According to DFT (r2SCAN), the Al(i) defect in AlN (charge 0, Cs symmetry) has a shortest Al–N bond length at the defect (72-site supercell, single k-point) of 1.853 Å and a net spin magnetic moment of 1 Bohr magnetons. According to r2SCAN+rVV10, an Al atom (bonded to 3 N, and to 3 O of the surface) of intact adsorbed Al(NMe2)3 on bare α-Al2O3(0001) (coverage 0.73 per nm²) (remark: partly dissociated, with a bond stretched by over 18%) has an Al-N bond distance of 2.13 Å, an Al–O bond length to the surface of 1.97 Å and a height above the topmost non-hydrogen atom of the adsorbate-free surface of 1.2 Å.